Calculated properties

LiFeCl4 (I-4) by GGA-PBEsol → harmonic average of the effective mass of holes over crystal directions 2.057 mₑ, Voigt–Reuss–Hill shear modulus 3.05 GPa, Young's modulus E in the Hill approximation 7.68 GPa, elastic stiffness coefficient c11 7.79 GPa, elastic stiffness coefficient c12 1.87 GPa, elastic stiffness coefficient c13 5.59 GPa
Ni3PdPt4Bi8 (P-3m1) by PET-OMat-S (machine-learned potential) → E_f -0.2 eV atom⁻¹
WMoSi4C6 (P3m1), Al_Si (site 1 of 4), 1 out of 16 by PET-OMAD-S (machine-learned potential) → substitution energy E_sub 0.8 eV
BaLa3(110) surface (P4/mmm), 10.5 Å thin film by PET-OMAD-S (machine-learned potential) → γ_surf 0.4 J m⁻²
Nb2Ni (I4/mcm), Zr substituting for Nb, 1 in 16 by GGA-PBEsol → substitution energy E_sub -0.1 eV
MgLaCuGa2(100) surface (I-4m2), 4.3 Å thin film by r²SCAN → work function 3.2 eV
Nb2CoNi3(10-10) surface (P6_3/mmc), 12.3 Å thin film by HISS (remark: doubtful) → work function 4.2 eV
NaAlSi (P4/nmm), Al_Si (q = 0), 24-atom simulation cell, with respect to the elemental phases by r²SCAN (remark: doubtful) → formation enthalpy 0.8 eV
Nb2VIr5 (Amm2) by GGA-PBEsol → V/N 15 A^3/atom
ScAg3P2O8 (C2/m) by HSE06 → average bond length from P to its 4 closest atoms 1.536 angstrom
ZrTa2Fe3 (P4/mmm) by EAM (force field) → V/N 14 A^3/atom
ScCr2Ga4 (I4/mmm) by r²SCAN → magnetization M 0.2 μB/atom
CsVSe2(001) surface (C2/c), 8.0 Å thin film by r²SCAN → highest spin moment of any atom 1.946 Bohr magnetons
HfSi2, (0001) film, about 11 Å thick by HSEsol → DOS within ~0.2 eV of E_F 0.309 states/eV per atom
LaIrAl3 (I4mm) by GGA-PBEsol (remark: without LO-TO splitting) → highest-frequency Γ mode without LO–TO splitting 346 cm-1
Se (C222_1) by HSE06+D3(BJ) → calculated bandgap 1.6 eV [experimental value: Se (hexagonal tellurium structure): band gap = 1.8 eV (298 K)]
LaLu5N6 (C2/m) by GGA-PBEsol → V/N 14 A^3/atom
Ba2Pd4ZnAs3 (P-4m2), neutral Zn-on-As antisite (5-fold site), 30-atom cell by r²SCAN → average displacement of first-nearest-neighbor atoms away from the defect site 0.189 angstrom, largest displacement magnitude among host-lattice atoms 0.238 angstrom
LTO La2CuO4, Ba_La, 1 out of 8 by PET-OMat-S (machine-learned potential) → substitution energy E_sub 2.7 eV
W3MoMn8 (P3m1), neutral W-on-Mn antisite (site 1 of 4), 36-atom cell, from the pure elements by r²SCAN → formation enthalpy 0.8 eV
Y2ScRh3, (010) film, about 14 Å thick ({110} on the underlying cubic axes) by r²SCAN → work function 3.5 eV
InAu2SbBi2, (11-20)-oriented film, ca. 9 Å thick, in the ordered crystal's own setting, outermost In sites occupied by Sn by HSE06 → DOS within ~0.2 eV of E_F 0.371 states/eV per atom
IrPt8(100) surface (I4/mmm), 8.3 Å thin film by r²SCAN → DOS within ~0.2 eV of E_F 1.830 states/eV per atom
Ni2CuAl4 (R-3m), (11-20) surface, 10.1 Å film by r²SCAN-L → DOS within ~0.2 eV of E_F 0.372 states/eV per atom
MgRu2Ge2 (I4/mmm), Mn_Ru, 1 out of 10 by r²SCAN → DOS within ~0.4 eV of E_F 0.404 states/eV per atom, near-E_F spin polarization -8.29 %, total magnetic moment per cell 3.358 Bohr magnetons, highest spin moment of any atom 3.640 Bohr magnetons
PtNi2Al3 (Pmmm), In_Al (next to 6 Al, 6 Ni and 2 Pt), 1 out of 12 by HSE06 → substitution energy E_sub 1.3 eV
NbW2Mo(010) surface (Immm), 9.0 Å thin film by MS0 (remark: doubtful: it includes the strain energy of another functional's geometry) → γ_surf 3.2 J m⁻²
Fe3Te4 (R-3) by r²SCAN+rVV10 → DOS within ~0.4 eV of E_F 0.572 states/eV per atom, near-E_F spin polarization 7.29 %, highest spin moment of any atom 2.709 Bohr magnetons
Hf6Ta4Ga5Ge (C2), intermediate pair configuration by r²SCAN+D3(BJ)-ATM+SOC (remark: doubtful: it includes the strain energy of another functional's geometry) → energy of the pair relative to the two isolated defects 0.044 eV
K2MgGeS4(100) surface (I-42m), 11.4 Å thin film by GGA-PBEsol → EA 3.2 eV
FeCo5 (Cmmm), (010) surface, 15.8 Å film by HSE06 (remark: doubtful) → near-E_F spin polarization -40.81 %
TiS2 (I4/m), V_S (q = 0) (site 2 of 2), 36-atom supercell by MS0 (remark: doubtful: the moment doesn't fit the electron count, so bands are partly filled on this k-mesh) → total magnetic moment per cell 1.333 Bohr magnetons, highest spin moment of any atom 0.463 Bohr magnetons